DFT results

We ran DFT (r2SCAN) on interstitial N (N_i) in SnCoFe2 [F-43m, #216] and found that its binding energy (BE) of one additional N atom is -1.19 eV, its effective volume of one added nitrogen atom is 8.3 Å3 and its change in total magnetization of the cell upon insertion of one N atom is 0.61 μ_B.